Mg2Te3 (C2/c) by r2SCAN+rVV10 -> frequency of the highest phonon mode 292 cm^-1, highest zone-centre LO frequency 281 cm^-1, average phonon frequency 134 cm^-1, Debye temp. (from avg. phonon frequency) 256 K, maximum phonon gap 21 cm^-1, ZPE 24.8 meV/atom
CsCrV2O7 (P2/c) by r2SCAN+U -> V a-axis RMS displacement at 298 K 0.077 angstrom, rms displacement of V along the b axis at 298 K 0.070 angstrom, root mean square atomic displacement (V, ∥ c, 298 K) 0.068 angstrom, O a-axis RMS displacement at 298 K 0.095 angstrom, rms displacement of O along the b axis at 298 K 0.084 angstrom, root mean square atomic displacement (O, ∥ c, 298 K) 0.087 angstrom